Simulation summary

Formula, Theory, Energy change from the start [eV]
"Si: the Si(001) surface with 2 N, 1 O and 1 H added, and 1 Si removed, structure b2fb27", PBEsol, -1.57
"HfO2: monoclinic HfO2 with 1 C and 4 H added, in charge state +2, structure 317dac", PBEsol, -3.27
"Al2O3: α-Al2O3 with 1 Al and 1 H added, in charge state +2, structure a16233", PBEsol, 0.28